Computed values

Calculations on a sheet of Bi4S3Te3 (+2.4% biaxial strain in its plane) with hybrid DFT (HSE06) yield an electron affinity of 5.13 eV.

Calculations on Dy2Ti3Ni7 (P-3m1, trigonal) with DFT (PBE) yield an average volume per atom of 14.6 Å³ per atom.